{"compound": "PdNb2S6", "space_group": "C2/m", "method": "PET-MAD-S 1.6 (machine-learned potential)", "remark": "doubtful: it includes the strain energy of another functional's geometry", "formation energy per atom [eV/atom]": -0.98}
{"compound": "Al5GaP3As3", "space_group": "P31m", "method": "DFT (PBE)", "hole effective mass (harmonic mean over directions) [m₀]": 0.313, "isotropic shear modulus μ (Hill approximation) [GPa]": 42.33, "modulus of elasticity (Hill average) [GPa]": 106.5, "max. Γ phonon freq. (computed cell) [cm-1]": 405.2, "mixing enthalpy with respect to P3m1 Ga2PAs and P3m1 Al2PAs [meV per atom]": 4.587, "ν_VRH": 0.258}
{"compound": "Cd2Zn2S3Se", "space_group": "P3m1", "system": "Br dopant on a S site (BrS) (site 2 of 3), 1 out of 12", "method": "DFT (PBE)", "cell parameter a [Å]": 4.098, "unit-cell edge length c [Å]": 13.57, "average of the 4 shortest interatomic distances from the doping site [Å]": 2.816, "volume change per atom [%]": 3.476}
{"compound": "TaB", "system": "(001) surface slab, ca. 8 Å thick, outermost tantalum exchanged for molybdenum", "method": "BLYP", "density of states within about 0.2 eV of the Fermi energy [states/eV per atom]": 0.575}
{"compound": "PdAuSn8", "space_group": "C222", "method": "DFT (PBE)", "ρ_calc [g/cc]": 8.151, "mean distance to the closest neighbouring atom [Å]": 2.841, "cell parameter a [Å]": 6.625, "unit cell dimension b [Å]": 11.78, "unit-cell edge length c [Å]": 6.542, "average distance between Au and its 8 nearest neighbours [Å]": 2.919}
{"compound": "LaYAl2O6", "space_group": "R32", "system": "neutral Y-on-La antisite (YLa), 40-atom supercell, referenced to the pure elements", "method": "SevenNet-l3i5+D3(BJ) (machine-learned potential)", "formation enthalpy [eV]": 0.15}
{"compound": "MnSnCl6", "space_group": "R3", "system": "2D form, 2L", "method": "DFT (PBE)", "largest local spin magnetic moment μ_spin [μ_B]": 4.354}
{"compound": "SiGeO4", "space_group": "C2221", "method": "revPBE", "remark": "doubtful: it includes the strain energy of another functional's geometry", "mixing enthalpy with respect to P41212 SiO2 and P41212 GeO2 [meV per atom]": 16.23}